compound & space group & case & method & remark & result \\
\hline
hexagonal CuNiLa$_{2}$As$_{2}$ & P-6m2 & - & OFR2 & - & computed band gap 0.00 eV \\
orthorhombic ordered Ta$_{0.5}$Nb$_{0.5}$N & Pmma & m/n superlattice, m = 1, n = 1 & RPA@r²SCAN & - & formation energy -1.20 eV per atom \\
IrIn2Sn2 & Aea2 & 1 + 1 superlattice & DFT-PBEsol & - & formation energy -0.15 eV per atom \\
TiRhCu2Ni2 & P-4m2 & 2 + 2 superlattice & DFT-PBEsol & doubtful: the average over energy may be far from the value at the Fermi level itself, and can even change the other way & near-Fermi-level density of states (DOS, window half-width ≈ 0.4 eV) 0.899 states/eV per atom \\